Simulation summary

NiSbO(PO4) (P21/c) | r2SCAN+U+rVV10 | max. atomic moment: 1.71 Bohr magnetons | Js: 0.00 T | energy of the lowest non-ferromagnetic order relative to the ferromagnetic state: -3 meV per magnetic atom
MnSi2Bi (P-1) | r2SCAN+rVV10 | max. atomic moment: 1.32 Bohr magnetons | Js: 0.00 T | spin polarization ratio at the Fermi energy (absolute value): 0.00 %
ZrTi2Si (zirconium titanium silicide) (P4/mmm) | DFT (r2SCAN) (remark: the magnetic order is undecided) | max. atomic moment: 0.71 Bohr magnetons | Js: 0.03 T | spin polarization ratio at the Fermi energy (absolute value): 1 %
W2FePd (P4/mmm) | DFT (r2SCAN) | max. atomic moment: 2.09 Bohr magnetons | Js: 0.00 T | spin polarization ratio at the Fermi energy (absolute value): 0.00 % | energy of the lowest non-ferromagnetic order relative to the ferromagnetic state: -243 meV per magnetic atom